Q: What does DFT (r2SCAN) give for SrRuGa [P4/nmm]?
A: The mean Bader basin volume (Sr) is 22.8 Å³, the mean Bader basin volume (Ru) is 23.7 Å³ and the mean Bader basin volume (Ga) is 24.8 Å³.

Q: What does DFT (r2SCAN) give for monoclinic TbO(OH)?
A: The shear modulus is 59.3 GPa, the Young's modulus is 152 GPa, the Poisson ratio is 0.28, the density is 7.11 g/cm³, the hydrostatic bulk modulus is 118 GPa and the universal anisotropy index is 0.36.
In experiments on TbO(OH) (P21/m), the density is 6980 kg/m³ (monoclinic).

Q: What does DFT (r2SCAN) give for TiCu5Zn4 [P4/mmm]?
A: The mean Bader basin volume (Ti) is 11.1 Å³, the mean Bader basin volume (Cu) is 13.6 Å³ and the mean Bader basin volume (Zn) is 12.3 Å³.

Q: What does DFT (r2SCAN) give for Mn5Ga2Si [I4/mmm]?
A: The electrons per atom (filled shells, Mn 3d) is 5.8, the band centre from the Fermi level (filled shells, Mn 3d) is -2.68 eV, the electrons per atom (filled shells, Ga 4s) is 1.1, the band centre from the Fermi level (filled shells, Ga 4s) is -7.67 eV, the electrons per atom (filled shells, Ga 4p) is 2.5 and the band centre from the Fermi level (filled shells, Ga 4p) is -4.33 eV.

Task: estimate the DFT (r2SCAN) result for Zr3Ir2PdZn2Al [Amm2].
Answer: plasma frequency 3.52 eV, rms Fermi velocity 3.36 ×10⁵ m/s, resistivity times mean free path 15.5 ×10⁻¹⁶ Ω m², lowest plasma frequency 2.93 eV, highest plasma frequency 4.47 eV and resistivity times mean free path along best axis 11.2 ×10⁻¹⁶ Ω m²

Task: estimate the DFT (r2SCAN) result for La2Pd6GeB [R-3m].
Answer: interband ε2 (0.5 eV) 45, interband ε2 (0.75 eV) 29, interband ε2 (1 eV) 34, interband ε2 (1.25 eV) 24, interband ε2 (1.5 eV) 17 and interband ε2 (2 eV) 17

Task: estimate the DFT (r2SCAN) result for Y4NiB14 [P4/mnc].
Answer: mean interband ε2 from 800 to 2500 nm 30

Task: estimate the DFT (r2SCAN) result for Pd2HfF8 [C2/m].
Answer: elastic constant (C11) 98.9 GPa, elastic constant (C12) 28.3 GPa, elastic constant (C13) 31.9 GPa, elastic constant (C22) 191 GPa, elastic constant (C23) 39.2 GPa and elastic constant (C33) 138 GPa

Q: What does hybrid DFT (HSE06) give for NaY(SO4)2 [P21/m]?
A: The theoretical band gap is 7.40 eV.

Task: estimate the hybrid DFT (HSE06) result for Np2H2BrCl3 [Pm].
Answer: theoretical band gap 3.37 eV

Q: What does DFT (r2SCAN) give for Zr5Zn [Cmmm]?
A: The mean Bader basin volume (Zr) is 21.2 Å³ and the mean Bader basin volume (Zn) is 23.0 Å³.

Task: estimate the DFT (r2SCAN) result for RbNa2SnF8 [P2/m].
Answer: energy above hull 24 meV/atom, cohesive energy 3.80 eV/atom, density 3.43 g/cm³ and formation energy with spin-orbit coupling -2.697 eV/atom

Task: estimate the DFT (r2SCAN) result for KEuSiS4 [P21/m].
Answer: states at the Fermi level per eV per atom of its element (Eu 5d) 0.068, states at the Fermi level per eV per atom of its element (Eu 4f) 2.79, states at the Fermi level per eV per atom of its element (Si 3p) 0.008 and states at the Fermi level per eV per atom of its element (S 3p) 0.37

Q: What does DFT (r2SCAN) give for NbAu2Zn [P4/mmm] (remark: metallic, and in good metals electrons carry most of the heat)?
A: The bulk over shear modulus is 3.29, the longitudinal sound speed is 4.03 km/s, the transverse sound speed is 1.87 km/s, the mean sound speed is 2.11 km/s, the Debye temperature is 247 K and the minimum lattice thermal conductivity is 0.67 W/(m K).

Q: What does hybrid DFT (HSE06) give for K2ThPuSe4 [P2/m]?
A: The theoretical band gap is 0.00 eV.

Q: What does DFT (r2SCAN) give for Cu4Mg2V6O21 [P1]?
A: The electron density of states mass is 3.8 m_e, the effective density of conduction states at 300 K is 1.8e+20 per cm³, the distance to the next conduction band of its spin is 0.06 eV, the distance to the conduction bottom of the other spin is 0.13 eV, the hole mass is 24 m_e and the hole density of states mass is 6.6 m_e.